First-principles data

Cs2KRbTe2Se4 (Cm) / SCAN (remark: doubtful: it includes the strain energy of another functional's geometry) / mixing energy relative to Cs2KRbTe6 and Cs2KRbSe6 in the Cm structure -54.95 meV per atom